Computed values

Ga2SrTe4 in No. 66 by DFT (PBEsol) → B0 27 GPa
CdHg5Mg2Se2Te6 in No. 1 by PET-MAD-S 1.6+D3(BJ) (machine-learned potential) → B0 41 GPa
BiC2GeTi4 in No. 187 by DFT (PBEsol) → B0 140 GPa
CuRhScSi2 in No. 119 by PET-OMAD-S (machine-learned potential) → B0 145 GPa
Cu10MoV in No. 12 by MACE-MPA-0 (machine-learned potential) → B0 133 GPa
Cs2SeTe3Ti2 in No. 1 by SevenNet-0 (machine-learned potential) → B0 11 GPa
Al4Ti2Y in No. 139 by DFT (PBEsol) → B0 100 GPa
Co2Ir3W in No. 12 by DFT (PBEsol) → B0 313 GPa
Ta4NiPt in I422 by DFT (PBEsol) → B0 243 GPa
AuBa2Si in No. 160 by PET-MAD-S 1.6 (machine-learned potential) → B0 18 GPa
HgS6Zn5 in No. 1 by r2SCAN+D3(BJ) → B0 83 GPa
K2AuBr4 in P4/mmm by PET-OMAD-S (machine-learned potential) → B0 13 GPa
InGa2Al2Sb5 in Cm by PET-OMAD-S (machine-learned potential) → B0 48 GPa
TiNiSi-type LaPdSn by DFT (PBEsol) → B0 87 GPa
Co3Ni2Si10 in No. 139 by DFT (PBEsol) → B0 187 GPa
Fe4NbPt5 in No. 123 by MACE-MPA-0 (machine-learned potential) → B0 217 GPa